Calculated properties

| Compound | Space group | Method | Result |
|---|---|---|---|
| hexagonal GeS | No. 186 | r²SCAN+rVV10 | rms displacement along one axis at 298 K (Ge) 0.142 Å; rms displacement along one axis at 298 K (S) 0.144 Å |
| CHN5O3 | Cc | r²SCAN+rVV10 | rms displacement along one axis at 298 K (C) 0.129 Å; rms displacement along one axis at 298 K (H) 0.184 Å; rms displacement along one axis at 298 K (N) 0.137 Å; rms displacement along one axis at 298 K (O) 0.161 Å |